rev-vdW-DF2 run on Ti(cyclo[CCHCHCHCH])Cp adsorbed on Si-terminated TiSi(210) (axes b < c < a) (remark: this method missed its lab check) finished: formation energy referenced to solid Ti and gas-phase CH4 and H2 = 8.88 eV
HSE run on cubic AsB, Ti interstitial defect (Ti_i) (remark: a lower state may be missing; less sure for a partly filled d or f shell; this method missed its lab check) finished: (+1/0) charge transition level above the VBM = 1.30 eV, (+1/0) charge transition level below the CBM = 0.53 eV, (0/−1) charge transition level above the VBM = 1.67 eV, (0/−1) charge transition level below the CBM = 0.16 eV
HSE06 on r²SCAN geometries run on a-InGaZnO4 cooled at a rate of 270 × 10¹² K/s, Ga atom (with a share of the trapped electrons; neighbours O at 1.81, 1.84, 1.84 and 1.93 Å; nearest metal In at 3.00 Å; 2.29 Å from the defect) at an O vacancy (charge 0; the missing O was bonded to 1 In, 1 Ga and 2 Zn; nearest metals In at 1.6 Å, Zn at 1.8 Å, Ga at 2.3 Å, Zn at 2.8 Å and Ga at 3.4 Å) (remark: such values missed their lab check; a learned potential made the glass) finished: ⁷¹Ga NMR quadrupolar coupling parameter C_Q = 21.0 MHz, quadrupolar asymmetry parameter ηQ = 0.21
r²SCAN on r²SCAN+rVV10 geometries run on Si40C44H60 model of a-SiC:H at 42 at% H, reaction Si-H + NH3 → Si-NH2 + H2 of one molecule with one Si-H bond, at one 1.49 Å bond picked as typical, with the attacked Si bonded to 1 H, 2 C and 1 Si, and the leaving H to 1 Si (remark: the same calculation in r2SCAN+rVV10 missed its lab check on reaction energies; the glass is a bond-switching model) finished: E_products − E_reactants (free molecule and empty glass as reactants, byproduct removed to the gas phase) = -0.05 eV
DFT-LDA run on polar orthorhombic (Pca21) Hf0.5Zr0.5O2 with Ga on 3.12% of the cation sites and F on 1.56% of the anion sites, stress-free, one quasi-random Zr16Hf15GaO63F cell, uniform polarization reversal with oxygen crossing the cation planes, through Pbcm (remark: the same calculation in r2SCAN+rVV10 missed its lab check; real films switch at far lower fields) finished: homogeneous-switching coercive field from the path's steepest slope, forward = 14.5 MV/cm, intrinsic switching field from the maximum slope of the energy path, backward = 14.6 MV/cm
GGA-PBEsol run on MgO, Na interstitial defect (Na_i), most stable configuration on the diffusion path (remark: a rival form or path lies close; not checked against measurements) finished: defect relaxation volume in charge state +1 at EF = E_VBM = 21.0 Å3, relaxation volume at charge +1, Fermi level at the bottom of the conduction band = 30.8 Å3
r²SCAN-D4/SMD//B3LYP-D4 run on transformation of Sn(OH)3(OSi(OH)3) into Si(OH)4 and SnF(OH)3 by reaction with HF under aqueous conditions, 1 M undissociated species in pure water, implicit solvent only (remark: checked against only a few measurements; the continuum hydrates HF too weakly) finished: free energy of reaction ΔGr (T = 25 °C) = -33.4 kJ/mol
r²SCAN-D4//ωB97X-D3(BJ) run on gas-phase OH⁺ formation via e⁻ + HNO3 → NO2 + OH⁺ + 2e⁻, parent molecule: nitric acid finished: thermochemical threshold Eth(0 K) = 15.02 eV
HSE06-D3(BJ) on r²SCAN+rVV10 geometries run on a bilayer of GaSe-type In2SSe (Se-In-In-S from the bottom) on InSe in AbbA CbbC stacking, sites lettered from the bottom, anions in capitals, strained to a common lattice (remark: not checked against measurements; sensitive to the layer spacing, which this method didn't relax) finished: energy relative to AbbA BaaB stacking = -8.00 meV per unit cell
r²SCAN+rVV10 on rescaled rev-vdW-DF2 geometries run on Al/Ru-terminated RuAl(110) slab with Cu substituted for one of its top-layer Ru atoms (remark: the same calculation in rev-vdW-DF2 missed its lab check on pure metals; the slab may have a lower magnetic state) finished: E_f(Cu_Ru) with respect to solid Cu and Ru = -0.37 eV, segregation energy relative to the equivalent site 4.2 Å below the surface (negative if this site is favored) = -0.68 eV
transition-state theory on r²SCAN+rVV10 run on amorphous Si3N4 surface with 4.3 NH2 nm⁻² and 4.3 NH nm⁻², reaction Mo(CO)6 → MoC6O6(NH2)* (in which the surface's Si-N bond parts, with what it took from the surface in brackets) at a full inhibitor layer of benzenethiol (bound by PhSH + NH2* → C6H5S* + NH3; 3.4 per nm²), A = 1.16 nm², P = 10 Pa (remark: not checked against measurements; its edge-sharing tetrahedra may be unusually reactive; one patch of a glass that a learned potential made; the slab has a lower form; with estimated vibrations) finished: common logarithm of the net per-site reaction rate in s⁻¹ at 150 °C, competition from other reactions ignored = -30.4, common logarithm of the net per-site reaction rate in s⁻¹ at 250 °C, competition from other reactions ignored = -24.7, common logarithm of the net per-site reaction rate in s⁻¹ at 350 °C, competition from other reactions ignored = -20.8
HISS run on Si, substitutional Re impurity (Re_Si), overall spin moment 1 μB when the defect charge is 0, 0 μB when it is -1 (remark: such barriers missed their lab check, and real ones can be far lower) finished: ΔEb for electron capture, q = 0 (classical, from potential energy curves along the configuration coordinate) = 1.45 eV, Marcus barrier for electron capture in charge state 0 = 1.46 eV, hole capture barrier from Marcus theory (initial charge state -1) = 1.98 eV
LAK ΔSCF on r²SCAN geometries run on a-In–Ga–Zn–O with cation ratio In:Ga:Zn = 5:1:6, In atom (neighbours O at 2.13, 2.19, 2.23, 2.26 and 2.32 Å; H at 1.87 Å; nearest metal In at 3.29 Å; 1.87 Å from the defect) at interstitial H (charge -1; as H on metal; nearest metals In at 1.9 Å, In at 1.9 Å, In at 2.8 Å, Zn at 3.0 Å and Zn at 3.2 Å) (remark: not checked against measurements; a learned potential made the glass; usually not the lowest form at this charge; without the cell's charged background, about 0.2 eV higher per unit of positive charge) finished: In 3d BE shift vs. mean In BE of the defect-free film = 0.17 eV
HSE06 ΔSCF on r²SCAN+rVV10 geometries run on hydroxylated α-Al2O3(0001), with 15.3 bridging OH per nm², F atom (bonded to Zr; accepting an H bond from O; one of 3 alike) of intact adsorbed ZrF4, coverage 0.73 per nm² (remark: its lab check passed, but had no case like this) finished: F 1s core-electron binding energy (CEBE) from the adsorbate-free substrate's vacuum level on a scale anchored to one measured line = 688.24 eV
HSE run on hafnon (HfO4Si), Si vacancy (V_Si), charge +1, spin 3/2, about Cs symmetry, nucleus: O with 2 Hf at 2.06 to 2.12 Å and 1 O at 2.19 Å, with the most spin (remark: this charge is never the stable one; a lower, rearranged state exists; the state is in doubt; the ground state is unsure) finished: ¹⁷O Fermi contact term = -18.4 MHz, uniaxial hyperfine constant b of the oxygen-17 nucleus (A∥ = a + 2b) = -43.0 MHz, ¹⁷O quadrupole coupling constant = -14.8 MHz, electric field gradient asymmetry parameter = 0.29, N↑ − N↓ in the atom's Voronoi cell = 0.861 electrons, s-orbital spin population in the atom's PAW sphere = 0.013 electrons
r²SCAN+rVV10//rev-vdW-DF2 run on Si(CH3)(N(C(CH3)(NCH3))(CH3)) on Ni(111) (remark: the same calculation in rev-vdW-DF2 missed its lab check) finished: formation energy relative to CH4(g), NH3(g), SiH4(g) and H2(g) = 2.51 eV